SbB3N4 [C2/m] by LDA => electronic DOS in a window of about ±0.4 eV centered on the Fermi energy 0.111 states/eV per atom
CdTiO2Se [P4/mmm] by MACE-MPA-0 (machine-learned potential) (remark: without LO-TO splitting) => ω$_{max}$(Γ) 404 cm-1
Fe$_{3}$Pt$_{2}$Mn$_{3}$ [P$\bar{4}$m2] by GGA-PBE (remark: not the ground state) => atomic volume 14 Å3/atom
Pt$_{3}$Zn$_{3}$SnSb [Pmm2] by LDA => electronic DOS in a window of about ±0.2 eV centered on the Fermi energy 0.296 states/eV per atom
cubic GaAs, strained +1.5% in shear between [110] and [001] by bond-order (force field) => strain energy per atom 0.764 meV/atom, shear component of the stress tensor 0.720 GPa
WVS2Te2 [P3m1, #156], +1.5% biaxial strain parallel to (0001) by LDA (remark: doubtful: it includes the strain energy of another functional's geometry) => strain energy per atom 9.908 meV/atom
KBH$_{8}$O$_{7}$ [P$\bar{1}$] by MACE-MPA-0+D3(BJ) (machine-learned potential) => lowest optical phonon frequency at Γ (imaginary shown as negative) -29.31 cm-1
GeFeH$_{2}$ [Cmmm] by GGA-PBE => magnetic moment 0.0 μB/atom
Cs$_{3}$LuV$_{2}$O$_{8}$ [P$\bar{3}$m1] by PBE+U => unit-cell parameter a 6.093 Å, cell parameter along the c axis 8.489 Å
CdSnO$_{2}$ [P2$_{1}$/m] by r²SCAN => unit-cell parameter a 5.109 Å, cell parameter along the b axis 3.521 Å, cell parameter along the c axis 7.779 Å, calculated density 6.363 g/cm3, average nearest-neighbor distance 2.120 Å, conventional unit cell angle β 101.1 deg
Hg3Zn5S8 [Pm] by GGA-PBE => harmonic average of the effective mass of holes over crystal directions 0.355 m_e
Sn$_{3}$S$_{2}$Se [P$\bar{3}$m1] by GGA-PBE => atomic volume 26 Å3/atom